According to r2SCAN+rVV10 with HSE06 band edges, ferroelectric orthorhombic ZrO2(100) grown on CuBS2(101) has a valence-band offset (ZrO2 minus CuBS2) of -3.12 eV and a conduction-band offset (ZrO2 minus CuBS2) of -0.35 eV. According to r2SCAN+rVV10, Pm-3m SmRh(100) on I4/mmm CsAuCl3(001) (remark: this method failed a lab check: work of separation) has an ideal work of separation (W_sep) of 0.51 J m⁻². At the r2SCAN+rVV10 with HSE06 band edges level, V2C(010) on BP(110) (remark: this method failed a lab check: a barrier's change between two metals on one substrate) shows a Schottky barrier to the conduction band of 1.52 eV and a Schottky barrier to the valence band of 0.43 eV. At the r2SCAN level, TaRu/AlP(001) shows a specific interface energy γi of 0.71 J m⁻².